Calculated properties

Formula, System, Method, Remark, Result
"hydroxylated wurtzite ZnO(0001), with 5.6 bridging OH per nm²", "recoil ejection of OH from the surface, kick along the outward normal to the group OH as a whole, which has 3 O-Zn bonds to the surface and whose O lies 0.96 Å below the highest atom, 1.08 nm² cell at 0 K, one trajectory after a recoil of 4.499 eV", r²SCAN molecular dynamics, -, magnetic moment summed over the atomic spheres of the OH at 7.74 fs 0.00 Bohr magnetons; magnetic moment summed over the atomic spheres of the OH at 16.45 fs 0.00 Bohr magnetons; magnetic moment summed over the atomic spheres of the OH at 25.45 fs 0.00 Bohr magnetons; magnetic moment summed over the atomic spheres of the OH at 37.45 fs 0.00 Bohr magnetons; magnetic moment summed over the atomic spheres of the OH at 50.95 fs 0.34 Bohr magnetons
"hydroxylated monoclinic HfO2(-111), with 2.3 terminal OH, 2.3 bridging OH and 2.3 H2O per nm²", "recoil ejection of OH from the surface, single trajectory, recoil energy 8.088 eV, whole OH group kicked along the outward surface normal, 1 O–Hf bond to the surface, group's O atom 0.56 Å below the topmost atom, 1.31 nm² cell, 0 K", r²SCAN molecular dynamics, the fragment may still share charge with the slab where its flight was stopped, magnetic moment summed over the atomic spheres of the OH at 5.74 fs 0.00 Bohr magnetons; magnetic moment summed over the atomic spheres of the OH at 11.95 fs 0.00 Bohr magnetons; magnetic moment summed over the atomic spheres of the OH at 17.64 fs 0.00 Bohr magnetons; magnetic moment summed over the atomic spheres of the OH at 25 fs 0.00 Bohr magnetons; magnetic moment summed over the atomic spheres of the OH at 32.88 fs 0.00 Bohr magnetons; magnetic moment summed over the atomic spheres of the OH at 41.33 fs 0.00 Bohr magnetons
"Si₀.₅Ge₀.₅(100)-(2×1):H, one H per dimer atom, with an added O areal density of 19.6 nm⁻²", "recoil ejection of OH from the surface, single trajectory, recoil energy 7.25 eV, whole OH group kicked along the outward surface normal, 1 O–Si bond to the surface, group's O atom 1.43 Å below the topmost atom, 1.22 nm² cell, 0 K", r²SCAN molecular dynamics, -, magnetic moment summed over the atomic spheres of the OH at 6.19 fs 0.00 Bohr magnetons; magnetic moment summed over the atomic spheres of the OH at 13.62 fs 0.00 Bohr magnetons; magnetic moment summed over the atomic spheres of the OH at 22.49 fs 0.00 Bohr magnetons; magnetic moment summed over the atomic spheres of the OH at 35.99 fs 0.59 Bohr magnetons; magnetic moment summed over the atomic spheres of the OH at 51.88 fs 0.63 Bohr magnetons; magnetic moment summed over the atomic spheres of the OH at 72.88 fs 0.67 Bohr magnetons
reconstructed a-InGaZnO₄ surface with OH, "recoil ejection of OH from the surface, COM kick to OH along the outward normal, E_recoil = 5.342 eV, 2 O-Zn bonds to slab, group's O at depth 0.61 Å from topmost atom, A_cell = 1.16 nm², T = 0 K, one run", r²SCAN molecular dynamics, a learned potential made the glass, magnetic moment summed over the atomic spheres of the OH at 7.12 fs 0.00 Bohr magnetons; magnetic moment summed over the atomic spheres of the OH at 15.27 fs 0.00 Bohr magnetons; magnetic moment summed over the atomic spheres of the OH at 24.27 fs 0.00 Bohr magnetons; magnetic moment summed over the atomic spheres of the OH at 37.77 fs 0.46 Bohr magnetons; magnetic moment summed over the atomic spheres of the OH at 52.77 fs 0.56 Bohr magnetons; magnetic moment summed over the atomic spheres of the OH at 72.27 fs 0.60 Bohr magnetons